First-principles data

Calculations on Li₂FeTe₂ (lithium iron telluride) (space group #115) (+1% biaxial strain in the (001) plane) with r²SCAN (remark: not the ground state) yield a net magnetization of 0.80 μB/atom.
With LAK, we obtain for Ca2FeTaO6 (space group P4/mmm) a net magnetization of 0.49 μB/atom.
Calculations on ordered Ta₀.₅Nb₀.₅Co₂ (space group #187) (spins ferromagnetic) with GGA-PBE (remark: doubtful) yield a net magnetization of 0.31 μB/atom.
With PBE+U, we obtain for CsMgGdS₃ (cesium magnesium gadolinium sulfide) (space group #63) a net magnetization of 0.00 μB/atom.
With DFT-LDA, we obtain for ordered HgMn₂Se₂.₅Te₀.₅ (space group #156) a net magnetization of 1.66 μB/atom.
With LAK, we obtain for intermetallic FeCoNi₂ (space group #12) a net magnetization of 1.50 μB/atom.
Calculations on V3Sb2Se3 (space group P-62m) (+2.4% uniaxial strain along [0001]) with DFT-LDA yield a net magnetization of 0.44 μB/atom.
Calculations on chromium difluoride (space group #14) (+1.5% uniaxial strain along [100]) with LAK yield a net magnetization of 1.33 μB/atom.
With PBE+U, we obtain for MnSeO4F (space group Pnma) a net magnetization of 0.00 μB/atom.
With GGA-PBEsol, we obtain for CrMnO4 (space group Cmmm) (-2.25% uniaxial strain along [100], other dimensions held) a net magnetization of 0.15 μB/atom. Experiment gives unstrained Mn0.5Cr0.5O2 (alloy, orthorhombically distorted rutile, CaCl2 type, Pnnm) a saturation moment per atom of 0.107 μB.
Calculations on VReS₃Se (space group #156) (on the lattice of MoReS3Se) with PBE+D3(BJ) yield a net magnetization of 0.19 μB/atom.
With PBE+D3(BJ), we obtain for VMoS₂Se₂ (space group #187) (at 3 GPa) a net magnetization of 0.13 μB/atom.
Calculations on ReNbTe₄ (rhenium niobium telluride) (space group #156) (at 1.5 GPa) with RPBE yield a net magnetization of 0.13 μB/atom.
Calculations on intermetallic Ru₃Co₂Ni (space group #164) (on the lattice of Fe3Co2Ni) with vdW-DF-cx yield a net magnetization of 0.41 μB/atom.
Calculations on NaMg4VO7 (space group P63mc) with PBE+U yield a net magnetization of 0.00 μB/atom.
Calculations on cubic double perovskite strontium nickel tungstate (at 2 GPa) with r²SCAN yield a net magnetization of 0.20 μB/atom.